Pb2SiGeSn2 [P3m1]
functional: DFT (PBEsol)
energy of formation: 0.25 eV per atom

Tl2ZnI2Cl2 [P2_1]
functional: DFT (PBE)
density: 5.066 g/cm³
mean distance to the nearest neighbour: 2.659 Å
lattice constant a: 7.295 Å
lattice constant b: 8.033 Å
lattice constant c: 9.533 Å
β of the conventional cell: 110.4 °